LAK predicts that gamma-LiAlO$_2$ (001) (thickness t = 9.4 Å) has a theoretical E$_g$ of 4.43 eV.

PBE0 predicts that CuAgBr2 (space group P-4m2) (remark: doubtful: it includes the strain energy of another functional's geometry) has an enthalpy of mixing ΔH$_{mix}$ from the F$\bar{4}$3m end members AgBr and CuBr of 7.467 meV atom⁻¹.

r²SCAN predicts that SnGe3 (space group C2/m) (remark: doubtful: it includes the strain energy of another functional's geometry) has a formation enthalpy of 0.08 eV atom⁻¹.

WC gives Ni$_7$Pt (space group Fm$\bar{3}$m) a density of states within about 0.4 eV of the Fermi energy of 1.538 states/eV per atom, a spin polarization near the Fermi level of -62.09 % and a maximum site-projected spin moment of 0.802 μ_B.

In experiments on SrZrO3 (Pnma), a = 4.101 Å (perovskite, on the paper's own axes). PBE gives SrZrO3 (space group Pnma) a unit-cell parameter a of 5.882 Å, a cell length b of 8.264 Å and a c lattice constant of 5.830 Å.

PBEsol predicts that Sr$_4$AlGa$_3$Si$_4$H$_4$ (space group P3m1) (remark: doubtful: the gap is so narrow that the bands may be inverted) has an effective mass of electrons of 0.30 mₑ.

rSCAN gives WGeSi (110) (space group I4mm) (thickness t = 11.5 Å) a WF of 4.38 eV.

PBEsol predicts that the V$_{\mathrm{Ti}}$[0] defect in TiNbH$_4$ (space group R$\bar{3}$m) (24-atom supercell) has a density of states within about 0.4 eV of the Fermi energy of 0.305 states/eV per atom.

r²SCAN gives the W$_{\mathrm{Nb}}$ defect (site 5 of 8) in Nb$_2$CN (space group Pm) (1-in-16 replacement) a relative change in volume per atom of -0.547 %.

PBE predicts that the (110) surface of LaIrP (space group I41md) (7.3 Å film) has a density of states within about 0.2 eV of the Fermi energy of 0.482 states/eV per atom.

PBE+D3 predicts that AlB3N2P2 (space group Imm2) (remark: doubtful: it includes the strain energy of another functional's geometry) has a formation enthalpy of -0.28 eV atom⁻¹.

When RbCl (Fm-3m) is measured, the band gap is 8.2 eV (NaCl type). PBEsol gives B1 RbCl a theoretical E$_g$ of 4.89 eV.

PBEsol predicts that L12 PtCu$_3$ (111) (thickness t = 8.6 Å) (remark: doubtful: it includes the strain energy of another functional's geometry) has a γ$_{surf}$ of 1.73 J/m2.

r2SCAN+D3(BJ) gives a 2D slab of TiPtSe$_2$Te$_2$ (space group Pm) (1L) (remark: doubtful) a WF of 4.36 eV.

SevenNet-l3i5 (machine-learned potential) predicts that CaF2-type PtAl$_2$ (111) (thickness t = 3.4 Å) has a γ$_{surf}$ of 1.08 J/m2.

r2SCAN+D3(BJ) predicts that a 2D slab of beta-ZrNCl (2-layer stack) has a CBM depth below vacuum of 4.72 eV.

LDA gives C54 TiSi$_2$ (100) (thickness t = 5.9 Å) a ⟨d$_{NN}$⟩ of 2.438 Å, a film thickness measured between the outermost atomic centers of 4.661 Å and a smallest interatomic separation of 2.391 Å.

PBE+rVV10L gives ScGa2AlO6 (space group R3) (remark: doubtful) a harmonic average of the effective mass of holes over crystal directions of 2.063 mₑ.

PBEsol gives the Ca$_{\mathrm{Na}}$ defect in NaCoCl$_3$ (space group Cmcm) (1-in-6 replacement) a unit-cell parameter a of 3.601 Å, a cell length b of 11.89 Å, a c lattice constant of 8.916 Å, a mean distance between the dopant and its 8 nearest neighbours of 2.859 Å and a relative change in volume per atom of -0.381 %.

r²SCAN gives Cu$_2$TlTe$_2$ (101) (space group I4/mmm) (thickness t = 7.8 Å) (remark: doubtful: it includes the strain energy of another functional's geometry) a γ$_{surf}$ of 0.25 J/m2.

PBE gives the (10-11) surface of hcp Fe (space group P63/mmc) (11.2 Å film) (remark: doubtful) a density of states within about 0.2 eV of the Fermi energy of 1.587 states/eV per atom.

PBE predicts that Au$_4$N$_3$Cl$_3$ (space group C2) has a volume of 19.5 Å^3/atom.

PBE+D3(BJ) gives a (10$\bar{1}$0)-oriented film of MgTe (thickness ≈ 7 Å, S substituted for the outermost Te) a CBM depth below vacuum of 4.16 eV.

HSE06 gives In$_2$GaAs$_3$ (space group I$\bar{4}$m2) a theoretical largest eigenvalue gap in the neighborhood of the Fermi level of 0.712 eV and a theoretical HOMO-LUMO gap of 0.712 eV.

LDA predicts that La$_2$Ni$_2$In (100) (space group P4/mbm) (thickness t = 3.8 Å) (remark: doubtful: it includes the strain energy of another functional's geometry) has a γ$_{surf}$ of 1.19 J/m2.

PBEsol gives CoCu2 (space group I4/mmm) a density of states within about 0.2 eV of the Fermi energy of 0.805 states/eV per atom, a Fermi velocity averaged over the Fermi surface of 3.634 10⁵ m/s, a spin polarization near the Fermi level of -62.72 % and a maximum site-projected spin moment of 1.658 μ_B.

vdW-DF-cx gives WMoS4 (space group C2/m) (remark: doubtful: it includes the strain energy of another functional's geometry) a formation enthalpy of -1.07 eV atom⁻¹.

r2SCAN+D3(BJ) predicts that the V$_{\mathrm{Te}}$[0] defect in TaMoS$_3$Te (space group P3m1) (24-atom supercell) (remark: doubtful) has a density of states within about 0.4 eV of the Fermi energy of 0.430 states/eV per atom.

When CuAl (η, C2/m) is measured, the density is 5.31 g/cm³. PBE gives CuAl (space group P4/mmm) a unit-cell parameter a of 2.810 Å, a c lattice constant of 3.437 Å, a density ρ of 5.540 g/cm3, a ⟨d$_{NN}$⟩ of 2.627 Å and a smallest interatomic separation of 2.627 Å.

r²SCAN predicts that the Sn$_{\mathrm{Sb}}$ defect in In$_2$AlAs$_2$Sb (space group P3m1) ((0001) biaxial strain ε$_∥$ = -1.6% (ordered-cell indexing), 1 of 4 sublattice sites) (remark: doubtful: the moment doesn't fit the electron count, so bands are partly filled on this k-mesh) has a total magnetization of the cell of 0.667 μ_B and a maximum site-projected spin moment of 0.140 μ_B.

SevenNet-0 (machine-learned potential) gives MgZnO$_2$ (11$\bar{2}$0) (space group R$\bar{3}$m) (thickness t = 6.1 Å) a γ$_{surf}$ of 1.71 J/m2.

LDA predicts that S substituting for As (next to 4 Al) in InGaAl4As6 (space group P2) (1 in 12) (remark: doubtful) has a total magnetization of the cell of 0.000 μ_B and a maximum site-projected spin moment of 0.000 μ_B.